DFT results

Q: What does HSE06@PBE give for a (100) slab of InAl2P3 in I-4m2 (slab thickness = 7.9 Å)?
A: The electron affinity is 3.97 eV.

Q: What does r2SCAN give for the (100) surface of B3Sb2As in Imm2 (3.6 Å film)?
A: The electron affinity is 4.08 eV.

Q: What does PBEsol give for a (100) slab of SnGeO4 in P-42_1m (slab thickness = 4.6 Å)?
A: The electron affinity is 5.79 eV.

Task: estimate the HSE06@PBE result for the (010) surface of CaMgF4 in Cmmm (10.7 Å film).
Answer: electron affinity 2.04 eV

Q: What does AM05 give for the (110) surface of rutile GeO2 in P42/mnm (9.4 Å film)?
A: The electron affinity is 6.23 eV.

Task: estimate the r2SCAN result for a (100) slab of SnSi2Ge3 in Pmn2_1 (6.1 Å film with H-terminated surfaces).
Answer: electron affinity 3.16 eV

Task: estimate the LDA result for a sheet of WSSe in Cm (2 layers) (remark: doubtful).
Answer: electron affinity 3.97 eV

Q: What does PBEsol give for a (100) slab of ScAlO3 in C2/m (slab thickness = 6.2 Å)?
A: The electron affinity is 2.15 eV.

Task: estimate the r2SCAN result for neutral Vac_{Se} in a sheet of InGaSSe (supercell of 36 atoms) (remark: doubtful).
Answer: electron affinity 4.70 eV

Q: What does PBE give for a sheet of GeCrTe3?
A: The electron affinity is 4.59 eV.

Q: What does PBE+rVV10L give for a (11-20) slab of LiBaBi in P-6m2 (slab thickness = 9.7 Å)?
A: The electron affinity is 2.75 eV.

Q: What does PBE give for a (11-20) slab of Al2NP in R3m (slab thickness = 5.2 Å)?
A: The electron affinity is 4.36 eV.

Q: What does rev-vdW-DF2 give for a two-dimensional crystal of PbSnO2 in P4mm (2L) (remark: doubtful)?
A: The electron affinity is 2.16 eV.

Task: estimate the rev-vdW-DF2 result for a sheet of As in Cmce (2 layers).
Answer: electron affinity 4.32 eV

Q: What does r²SCAN+D3(BJ) give for a two-dimensional crystal of HfPtS4 in C2/m (number of layers: 1)?
A: The electron affinity is 5.24 eV.

Task: estimate the LDA result for a (010) slab of In2AlPAs2 in Cm (slab thickness = 6.2 Å).
Answer: electron affinity 4.99 eV